formula & space group & functional & result \\
\hline
Ti8Nb3SbO26 & P2/m & r2SCAN+U & formation energy -3.01 eV atom⁻¹ \\
Ca7PtTa16O48 (calcium platinum tantalum oxide) & I4/mmm & r2SCANh & atomic volume 12.8 Å3/atom \\
LaIr3B2 (lanthanum iridium boride) & P6/mmm & r2SCAN+rVV10 & formation energy -0.70 eV atom⁻¹ \\
KTa7Nb2C9 (potassium tantalum niobium carbide) & P4/mmm & r2SCAN & ρ 11.17 g cm⁻³; E_hull (compound itself excluded from the hull) 98 meV atom⁻¹; cohesion energy 7.81 eV atom⁻¹; DOS at the Fermi level 0.27 per eV per atom \\